DD-r²SCANH with spin-orbit coupling gives cubic SrTiO3 (Pm-3m) a calculated E_g of 3.73 eV. When SrTiO3 (Pm-3m) is measured, the band gap is 3.27 eV (perovskite).
DFT (r2SCAN) gives the hafnium niobium oxide HfNb₂O₆ (P4₂/mnm) a shear elastic modulus of 98 GPa and a modulus of elasticity of 258 GPa.
DFT (r2SCAN) predicts that KRu₄Rh₄Ga₆Bi₂ (P4/mmm) has a mass per unit volume of 9.54 g/cm3, a decomposition energy (negative if stable) of 111 meV atom⁻¹, a cohesion energy of 4.49 eV/atom and a D(E_F) of 0.63 per eV per atom.
DFT (r2SCAN) predicts that ScHf₄Ir₂Cu₃Sn₂Ge₃ (C2) has a calculated E_g of 0.24 eV.
hybrid DFT (HSE06) predicts that CaZnWO5 (C2/m) has a calculated minimum direct band gap of 4.59 eV and a bandgap calculated with spin–orbit coupling (SOC) of 4.57 eV.
hybrid DFT (HSE06) gives the gallium tantalum molybdenum telluride GaTaMo₂Te₃ (P2₁/m) (remark: without spin-orbit coupling) a calculated E_g of 0.15 eV.
r²SCAN+rVV10 predicts that Na₂SrTeI₂ (Ibam) has a m*_DOS,e of 1.37 m_0, a valence-band DOS effective mass of 2.84 m_0, a minimum energy separation to the next conduction band for states near the CBM of 0.06 eV, a m*_e along the lightest axis of 0.37 m_0, a m*_e along the heaviest axis of 3.14 m_0 and a magnitude of the exchange splitting of the conduction band edge of 0.00 eV.
a calculation of effective masses (r²SCAN on HSE06's structure, without spin-orbit coupling) gives Sr₃ONF (Pnma) a m*_e along the lightest axis of 0.52 m_0, a m*_e along the heaviest axis of 0.69 m_0, a m*_DOS,e of 1.10 m_0, a splitting between the lowest and next conduction bands at the conduction band minimum of 0.02 eV, a minimum energy separation to the next conduction band for states near the CBM of 0.00 eV and a magnitude of the exchange splitting of the conduction band edge of 0.00 eV.